Simulation summary

When SiTeS [I212121] is calculated with PW91, the longitudinal speed of sound in a polycrystal is 3.222 km/s, the transverse speed of sound in a polycrystal is 1.962 km/s and the elastic Debye temperature is 209.1 K.

We ran PBEsol+D3(BJ) on zinc-blende CdS [F-43m] and found that its longitudinal speed of sound in a polycrystal is 4.314 km/s, its transverse speed of sound in a polycrystal is 1.755 km/s and its elastic Debye temperature is 205.8 K. As measured, CdS (hexagonal, point group 6mm, P63mc) has a longitudinal speed of sound of 4500 m/s (single crystal, extensional mode) and a transverse speed of sound of 1800 m/s (single crystal, shear mode). As measured, CdS (wurtzite, P63mc) has a Debye temperature of 219.32 K (from elastic constants).

When zinc-blende HgTe is calculated with PBEsol+D3(BJ), the longitudinal speed of sound in a polycrystal is 2.828 km/s, the transverse speed of sound in a polycrystal is 1.281 km/s and the elastic Debye temperature is 133.7 K. Measurements on it find a longitudinal speed of sound of 2.76 km/s (298 K) and a Debye temperature of 142 K (sphalerite, 0 K).

When Ga2AlP2As [Imm2, no. 44] is calculated with DFT (PBEsol), the longitudinal speed of sound in a polycrystal is 5.997 km/s, the transverse speed of sound in a polycrystal is 3.448 km/s and the elastic Debye temperature is 413.1 K.

We ran PET-OMat-S (machine-learned potential) on C [Fd-3m] and found that its longitudinal speed of sound in a polycrystal is 17.59 km/s, its transverse speed of sound in a polycrystal is 11.88 km/s and its elastic Debye temperature is 2160 K. Measurements on it find a longitudinal speed of sound of 18.3 km/s (diamond), a transverse speed of sound of 12.31 km/s (cubic, 298 K, quasi-isotropic) and a Debye temperature of 1860 K (diamond).

When Zn2CdHgS4 [P-42m, no. 111] is calculated with DFT (PBEsol), the longitudinal speed of sound in a polycrystal is 4.222 km/s, the transverse speed of sound in a polycrystal is 1.960 km/s and the elastic Debye temperature is 233.7 K.

We ran PET-OMat-S+D3(BJ) (machine-learned potential) on AlIn3Ga2As6 [P1, no. 1] and found that its longitudinal speed of sound in a polycrystal is 4.399 km/s, its transverse speed of sound in a polycrystal is 2.395 km/s and its elastic Debye temperature is 270.0 K.

We ran r2SCAN meta-GGA on HfSnSiGeO8 [Cmm2, no. 35] and found that its longitudinal speed of sound in a polycrystal is 7.749 km/s, its transverse speed of sound in a polycrystal is 4.305 km/s and its elastic Debye temperature is 654.0 K.

When ordered CsBr0.5Cl0.5 [Fm-3m, no. 225] is calculated with DFT (PBEsol), the longitudinal speed of sound in a polycrystal is 2.580 km/s, the transverse speed of sound in a polycrystal is 1.447 km/s and the elastic Debye temperature is 145.3 K.

We ran DFT (PBEsol) on Sn2SiGe3N8 [Pm, no. 6] and found that its longitudinal speed of sound in a polycrystal is 6.101 km/s, its transverse speed of sound in a polycrystal is 3.309 km/s and its elastic Debye temperature is 466.6 K.

When Al4As3P [Cm] is calculated with GFN1-xTB (tight binding), the longitudinal speed of sound in a polycrystal is 5.555 km/s, the transverse speed of sound in a polycrystal is 2.940 km/s and the elastic Debye temperature is 351.7 K.

When InN [F-43m, no. 216] is calculated with SevenNet-l3i5 (machine-learned potential), the longitudinal speed of sound in a polycrystal is 5.327 km/s, the transverse speed of sound in a polycrystal is 2.645 km/s and the elastic Debye temperature is 349.4 K. Measurements on InN (P63mc) find a Debye temperature of 660 K (calorimetric, fit over narrow temperature range, heat capacity Debye fit).

We ran DFT (PBE) on ordered Ta0.75Nb0.25 [Fm-3m, no. 225] and found that its longitudinal speed of sound in a polycrystal is 4.365 km/s, its transverse speed of sound in a polycrystal is 2.086 km/s and its elastic Debye temperature is 265.4 K. Measurements on Ta0.75Nb0.25 (alloy, Im-3m) find a Debye temperature of 260 K.

When Ga4As3P [P-43m] is calculated with DFT (PBE), the longitudinal speed of sound in a polycrystal is 5.029 km/s, the transverse speed of sound in a polycrystal is 2.989 km/s and the elastic Debye temperature is 346.6 K.

When rock-salt BaS is calculated with PET-OMat-S (machine-learned potential), the longitudinal speed of sound in a polycrystal is 4.200 km/s, the transverse speed of sound in a polycrystal is 2.404 km/s and the elastic Debye temperature is 246.3 K.

When InGa2Al2As4P [Cm, no. 8] is calculated with MACE-MPA-0 (machine-learned potential), the longitudinal speed of sound in a polycrystal is 5.070 km/s, the transverse speed of sound in a polycrystal is 2.707 km/s and the elastic Debye temperature is 312.1 K.

When Al2InGa2Sb5 [C2, no. 5] is calculated with SevenNet-l3i5 (machine-learned potential), the longitudinal speed of sound in a polycrystal is 3.474 km/s, the transverse speed of sound in a polycrystal is 1.853 km/s and the elastic Debye temperature is 195.8 K.

When NaH [Fm-3m, no. 225] is calculated with DFT (PBEsol), the longitudinal speed of sound in a polycrystal is 5.951 km/s, the transverse speed of sound in a polycrystal is 3.753 km/s and the elastic Debye temperature is 513.3 K.

When MgO is calculated with SevenNet-l3i5 (machine-learned potential), the longitudinal speed of sound in a polycrystal is 8.766 km/s, the transverse speed of sound in a polycrystal is 5.350 km/s and the elastic Debye temperature is 826.8 K. Measurements on MgO (Fm-3m) find a longitudinal speed of sound of 9.7 km/s (rock salt, polycrystal), a transverse speed of sound of 6.051 km/s (rock salt, 298 K, Hill average from single-crystal constants, ultrasonic pulse) and a Debye temperature of 946 K (calorimetric, low-temperature limit).

We ran PET-MAD-S 1.6 (machine-learned potential) on Ge3SnSi2N8 [P1] and found that its longitudinal speed of sound in a polycrystal is 8.188 km/s, its transverse speed of sound in a polycrystal is 4.450 km/s and its elastic Debye temperature is 659.5 K.

We ran PBEsol+D3(BJ) on Zn4TeSeS2 [P-42m, no. 111] and found that its longitudinal speed of sound in a polycrystal is 4.610 km/s, its transverse speed of sound in a polycrystal is 2.325 km/s and its elastic Debye temperature is 277.0 K.

When Zn2SiGeAs4 [I-4] is calculated with DFT (PBE), the longitudinal speed of sound in a polycrystal is 4.922 km/s, the transverse speed of sound in a polycrystal is 2.871 km/s and the elastic Debye temperature is 334.1 K.

When Nowotny–Juza LiZnP is calculated with PET-OMAD-S (machine-learned potential), the longitudinal speed of sound in a polycrystal is 6.106 km/s, the transverse speed of sound in a polycrystal is 3.792 km/s and the elastic Debye temperature is 502.4 K.

When zinc-blende Si0.5Ge0.5 is calculated with PET-OMAD-S (machine-learned potential), the longitudinal speed of sound in a polycrystal is 5.926 km/s, the transverse speed of sound in a polycrystal is 3.427 km/s and the elastic Debye temperature is 409.2 K.

When ordered GaP0.4As0.6 [Imm2, no. 44] is calculated with DFT (PBEsol), the longitudinal speed of sound in a polycrystal is 5.315 km/s, the transverse speed of sound in a polycrystal is 3.106 km/s and the elastic Debye temperature is 368.2 K.

When A15 Nb3Au is calculated with PET-OMAD-S (machine-learned potential), the longitudinal speed of sound in a polycrystal is 4.699 km/s, the transverse speed of sound in a polycrystal is 2.200 km/s and the elastic Debye temperature is 285.0 K. Experimentally, Nb3Au (Pm-3n) has a Debye temperature of 280 K (A15, calorimetric).

When zinc-blende CdTe [F-43m] is calculated with r2SCAN meta-GGA, the longitudinal speed of sound in a polycrystal is 3.234 km/s, the transverse speed of sound in a polycrystal is 1.578 km/s and the elastic Debye temperature is 161.0 K. In experiments on it, the longitudinal speed of sound is 3.08 km/s, the transverse speed of sound is 1.7 km/s (zincblende, 300 K) and the Debye temperature is 162.7 K (single crystal, from elastic constants).

When FeCoNi [I4mm, no. 107] is calculated with DFT (PBEsol), the longitudinal speed of sound in a polycrystal is 5.936 km/s, the transverse speed of sound in a polycrystal is 2.983 km/s and the elastic Debye temperature is 452.6 K.

When CsSrF3 [Pm-3m, no. 221] is calculated with DFT (PBE), the longitudinal speed of sound in a polycrystal is 3.972 km/s, the transverse speed of sound in a polycrystal is 2.175 km/s and the elastic Debye temperature is 255.6 K.

We ran MACE-MPA-0 (machine-learned potential) on GaAs and found that its longitudinal speed of sound in a polycrystal is 4.630 km/s, its transverse speed of sound in a polycrystal is 2.557 km/s and its elastic Debye temperature is 295.6 K. When GaAs (F-43m) is measured, the longitudinal speed of sound is 5.09 km/s (298 K), the transverse speed of sound is 3.35 km/s (single crystal, 300 K, piezoelectrically active shear mode) and the Debye temperature is 362 K (273.2 K, calorimetric).

We ran DFT (PBEsol) on Na2Mg2SbP [Cm, no. 8] and found that its longitudinal speed of sound in a polycrystal is 4.083 km/s, its transverse speed of sound in a polycrystal is 2.373 km/s and its elastic Debye temperature is 258.6 K.

We ran PET-MAD-S 1.6 (machine-learned potential) on In6AlGaP8 [P1, no. 1] and found that its longitudinal speed of sound in a polycrystal is 5.067 km/s, its transverse speed of sound in a polycrystal is 2.781 km/s and its elastic Debye temperature is 318.6 K.